DFT results

Crystal, Symmetry, Case, Theory, Result
In2Ge3Sb2, Pc, -, r2SCAN+rVV10, magnetic moment 0.0 μB/atom
beryllium sulfide (BeS), "P6₃mc, no. 186", (112̄0) facet, r²SCAN, ionization potential 6.8 eV
NdHfAl₂, "P3̄m1, no. 164", -, r²SCAN, formation energy -0.4 eV/atom
Ba₃ScRhBi₄, "I2₁2₁2₁, no. 24", -, r²SCAN, density 7.02 g/cm³; energy above competing phases 307 meV/atom; cohesive energy 3.44 eV/atom; states at Fermi level 0.48 per eV per atom
CuWNO₆, "P1̄, no. 2", -, r2SCAN+rVV10, computed least direct gap 2.19 eV
NiPd6Se4, P21, -, "a learned potential, on a structure that the potential relaxed and DFT didn't", "volume by a learned potential, on a structure that it relaxed and DFT didn't 16.46 Å³ per atom; formation energy by a learned potential, on a structure that it relaxed and DFT didn't -0.291 eV per atom; energy above rivals by a learned potential, on a structure that it relaxed and DFT didn't 27 meV per atom"
CuZn₂O₃, "Cc, no. 9", -, r²SCAN, volume 11 Å³/atom
Sr₂AuCdSnBi, "P3m1, no. 156", -, r2SCAN+rVV10, bulk modulus 47 GPa
LuY₃Cu₄Ge₄, "P6₃mc, no. 186", -, r2SCAN+rVV10, magnetic moment 0.0 μB/atom
Nb2V5Cu3, P4/nmm, -, r²SCAN, magnetic moment 0.0 μB/atom
HgReCl₆, "P3̄1c, no. 163", -, r2SCAN+rVV10, formation energy -0.9 eV/atom
SrHo₂Te₄, "P2/m, no. 10", -, r2SCAN+rVV10, volume 36 Å³/atom